First-principles data

RPBE//r²SCAN+rVV10 gives the reaction O(surface) + 2 HF(g) → 2 F(surface) + H2O(g) on rearranged form of fluorinated α-Al2O3(1-102), with terminal F and bridging F, after replacing 2.5 O per nm² by 2 F each (simulation cell with a 1.22 nm² cross-section parallel to the surface) (remark: not checked against measurements; a rebuilt layer, which a real surface needn't reach) a mean reaction energy (from zero up to this coverage) of -1.30 eV and a mean reaction energy (from 1.6 per nm² up to this coverage) of -1.23 eV.
RPBE//r²SCAN+rVV10 predicts that the reaction 1/2 H2(g) → H(surface) on Rh(100) slab, initially bare, with H surface coverage of 27.9 atoms per square nanometre (simulation cell with a 1.15 nm² cross-section parallel to the surface) (remark: r2SCAN+rVV10 missed its lab check; r2SCAN+rVV10's magnetism here may be an artefact) has a mean reaction energy (from zero up to this coverage) of -0.19 eV and a mean reaction energy (from 20.9 per nm² up to this coverage) of 0.02 eV.
rev-vdW-DF2//r²SCAN+rVV10 gives the reaction HCl(g) → HCl(surface, split or whole) on initially bare GaAs(110), after adsorbing 0.7 HCl per nm² (1.35 nm² cell) (remark: r2SCAN+rVV10 missed its lab check on metals) a mean reaction energy (from zero up to this coverage) of -1.12 eV.
r²SCAN+rVV10 predicts that the reaction N(g) → N(surface) on Ag(111) slab, initially bare, with N surface coverage of 3.5 atoms per square nanometre (simulation cell with a 0.86 nm² cross-section parallel to the surface) (remark: this method missed its lab check; a rebuilt layer, which a real surface needn't reach) has a mean reaction energy (from zero up to this coverage) of -2.12 eV.